Formula  Symmetry  Case  Functional  Remark  Result
YCd₂SbO₆  R3  neutral vacant antimony site (VSb), supercell size: 40 atoms  DFT-PBEsol  -  cell spin magnetic moment 5 μB; largest local magnetic moment (spin contribution) 0.605 μB
Ba2LaTaO6  R-3  Sr substituting for La, 1 in 4  optB88-vdW  -  cell spin magnetic moment 1 μB; largest local magnetic moment (spin contribution) 0.061 μB
Ba₂ZnS₃  Pnma  neutral vacant barium site (VBa) (10-fold site), supercell size: 48 atoms  GAM  doubtful: the moment doesn't fit the electron count, so bands are partly filled on this k-mesh  cell spin magnetic moment 1.856 μB; largest local magnetic moment (spin contribution) 0.156 μB
Mg₂Cd₂ZnTe₅  I4̄m2  neutral vacant zinc site (VZn), supercell size: 50 atoms  hybrid DFT (HSE06)  doubtful  cell spin magnetic moment 2 μB